According to MS2, Mo3PtSe5Te3 (space group P3m1, #156) has a density of states within about 0.4 eV of the Fermi level of 0.230 states/eV per atom.
According to GGA-PBEsol, ordered RbAg4Te1.5Se1.5 (space group Pmm2, #25) has a density of states within about 0.4 eV of the Fermi level of 0.350 states/eV per atom.
At the r²SCAN level, ordered Ba0.75Sr0.25Si2 (space group Cmmm, #65) shows a density of states within about 0.4 eV of the Fermi level of 0.504 states/eV per atom.
According to GGA-PBE, ordered PtS0.5Se1.5 (space group P21/m, #11) has a density of states within about 0.4 eV of the Fermi level of 0.226 states/eV per atom.